DFT results

PbPd6Bi (space group Cmmm, No. 65), atomic ordering with P4/mmm symmetry
functional: vdW-DF2
density of states within about 0.4 eV of the Fermi level: 0.453 states/eV per atom

MnNb2S4Se2 (space group P3m1, No. 156), FM spin arrangement
functional: LDA
density of states within about 0.4 eV of the Fermi level: 0.737 states/eV per atom
spin polarisation near the Fermi level: -1.48 %
largest spin moment on one atom: 2.304 μB

Sr3NiBi2O9 (space group P-3m1, No. 164)
functional: r2SCAN
density of states within about 0.4 eV of the Fermi level: 0.100 states/eV per atom

TaIr3Al2 (space group P63/mmc)
functional: SOGGA11
density of states within about 0.4 eV of the Fermi level: 0.417 states/eV per atom